Computed values

Task: estimate the r2SCAN result for IrPdNi5 (Imm2).
Answer: calculated bandgap 0.00 eV